Computed values

| Formula | Space group | Case | Functional | Result |
|---|---|---|---|---|
| RbTeF6 | - | (11-20) film, about 8 Å thick (on the ordered crystal's own axes), with Br for the outermost F | LDA | work function φ 7.02 eV |
| orthorhombic Ca5Zn3 | Fmmm | Ga incorporated on the Zn sublattice (site 2 of 3), on 1 of 12 sublattice sites | PBEsol | substitution energy E_sub -0.48 eV |
| Ge3S2Se | P21/m | Te substituting for S (site 2 of 2), 1 in 8 | optB88-vdW | substitution energy E_sub 0.80 eV |
| MgC2 | P42/mnm | - | mTASK | computed band gap E_g 3.63 eV |